Computed values

When a surface O atom (bonded to 2 Hf; 0.2 Å below the adsorbate-free surface's top heavy atom) beside reacted SiCl4 (split into Cl3Si (on Hf and O) and Cl (on Hf)) on clean m-HfO2(001) (0.95 nm⁻² coverage) is calculated with r²SCAN on r²SCAN+rVV10 geometries (remark: the surface is metastable, as it has a lower form; includes a rearrangement of the slab; other products may be lower), the Bader atomic charge q(O) in the electronic ground state is -1.24 e and the O Bader charge (core-hole state, incl. hole charge) is -0.74 e.